{"compound": "ZnIn2SnO6", "space_group": "Ibca", "system": "gap: HSE06, wavelength: 589, thickness: 500", "method": "r2SCAN meta-GGA", "computed E_P at the smallest direct gap [eV]": 0.00}